Calculations on an individual molybdenum atom adsorbed on the (110) surface of copper under an equibiaxial compressive strain of 3% with r²SCAN+rVV10 (remark: the adatom is metastable, as it's lower once it enters or rearranges the surface; the adatom is partly embedded, or the surface buckles under it) yield an energy change on exchange with a surface atom of -0.209 eV.
With r²SCAN+rVV10, we obtain for a Ta adatom on Mo(211) (remark: the slab's magnetism may be an artefact) an energy change on exchange with a surface atom of -0.328 eV.